According to r²SCAN+rVV10, the reaction Al* + 3 F* + Al(CH3)3(g) → Al vacancy + AlF2(CH3)(g) + AlF(CH3)2(g) at a top Al atom (originally bonded to 3 F and 3 O) on fluorinated α-Al2O3(0001) with 10.2 F/nm² (for a reconstructed variant of the surface, lateral cell area 1.37 nm²) (remark: this method missed its lab check on which materials etch; the surface has many rebuilt forms, and lower ones may exist) has an overall reaction energy per atom removed of 4.40 eV.
According to harmonic transition-state theory on optB88-vdW//rev-vdW-DF2, the reaction cyclo[CCCH2CH2CCHCH2CH2]* + O* → cyclo[CCCH2CH2CCCH2CH2]* + OH* on Ir(100) (remark: the same calculation in rev-vdW-DF2 missed its lab check on barriers) has a log10 of the forward reaction rate per site in s⁻¹ at unit coverages and 200 °C of 1.6, a log10 of the forward reaction rate per site in s⁻¹ at unit coverages and 300 °C of 3.6, a log10 of the forward reaction rate per site in s⁻¹ at unit coverages and 400 °C of 5.0 and a log10 of the reverse rate constant in s⁻¹ at 300 °C, per site at unit coverages of -0.9.
At the HSE06 + a hydrogenic model with r²SCAN's band mass level, C on Se's site in rock-salt PbSe (Fm-3m) (remark: spin-orbit coupling matters here, and is left out; this method missed its lab check) shows a (0/−1) level relative to the valence band maximum of 0.00 eV, a (0/−1) level's depth below the conduction band minimum of 0.72 eV, a (−1/−2) level relative to the valence band maximum of 0.00 eV and a (−1/−2) level's depth below the conduction band minimum of 0.72 eV.
According to DFT (r2SCAN), N/Cl anion-site codoped P21/c monoclinic ZrO2 at 3.12% and 3.12% of anion sites respectively (supercell of Zr32O60N2Cl2, σij = 0 for all components) (remark: not checked against measurements) has a calculated energy gap (counting any defect levels) of 3.96 eV.
According to DFT (r2SCAN), a Ga atom (bonded to 5 O; to 4 O without the defect; 3.74 Å from the defect) at an O vacancy holding one H (charge -1; as H on metal; the missing O was bonded to 1 In and 2 Ga; nearest metals Ga at 1.7 Å, In at 1.8 Å, Ga at 2.2 Å, Ga at 3.2 Å and Ga at 3.3 Å) in amorphous ternary oxide containing indium and gallium in a mole ratio of 1 to 5 (remark: not checked against measurements; a learned potential made the glass; metals trap two of the electrons, and in HSE06 such forms are almost never as stable as charge +1; without the cell's charged background, about 0.2 eV higher per unit of positive charge; with the core hole its sign may differ) has an initial-state contribution to the Ga 1s binding energy shift from the average over Ga atoms in the defect-free film of 0.14 eV and a change in the atom's initial-state Ga 1s binding energy on introducing the defect of -0.06 eV.
According to r²SCAN+rVV10, the band of the rock of CH3 bonded to N (mixed with the antisymmetric deformation of CH3 bonded to N; the highest in wavenumber of 3 such; 3 modes per cell) at the reacting site after the step S-H* + Hf(NMe2)4 → S-Hf(NMe2)3* + HNMe2 on Ge(100)-(2×1), with one SH and one H on each dimer, and every SH on the same side of the row (1.3 nm² cell) (remark: not checked against measurements; the product may have lower forms) has a per-cell infrared absorption intensity for light polarized normal to the surface of 15 km/mol.
At the optB88-vdW//rev-vdW-DF2 level, the reaction SiH3N(CH3)2* → N(CH3)2* + SiH3* on Si-terminated TaSi2(10-12) precovered with 3.9 N(CH3)2 per nm² (surface cell area 1.53 nm²) (remark: the same calculation in rev-vdW-DF2 missed its lab check on clean surfaces' barriers; the barrier may be far too high, as the path may not begin at the reactant's lowest pose; the layer rearranges into a higher form than its reference, and a lower one may exist; a lower path, on which other bonds change too, may exist; it binds differently on the clean surface) shows a transition-state destabilization relative to the clean surface, both energies referenced to the gas (positive = less stable) of 1.97 eV.
According to LAK on r²SCAN geometries, an O vacancy with one H 2.4 Å away (charge 0; as H on metal; the missing O was bonded to 3 In and 1 Ga; the metals nearest to the vacant site are Ga at 1.6 Å, In at 2.3 Å, In at 2.5 Å, In at 3.6 Å and Ga at 3.8 Å) in amorphous multicomponent oxide with In, Ga and Zn cations in a mole ratio of 3:1:1 (remark: not checked against measurements; a learned potential made the glass; it may ionize in a larger cell; this form is never the stable one in HSE06) has a standard deviation of the full EPR spectrum due to In, Ga and H hyperfine splittings of 148.1 mT, an RMS field spread σB of the whole In, Ga and H EPR hyperfine pattern about its center of gravity (largest single-nucleus contribution excluded) of 28.0 mT and a participation ratio (PR) of the spin density as a fraction of a roughly 170-atom cell of 0.029.